We ran r2SCAN+rVV10 on Ca2BiBr (space group R-3m, No. 166) and found that its highest pure quadrupole resonance frequency of bismuth-209 is 26.1 MHz. We ran r2SCAN+rVV10 on Sr2BiI (space group R-3m, No. 166) and found that its highest pure quadrupole resonance frequency of bismuth-209 is 23.1 MHz.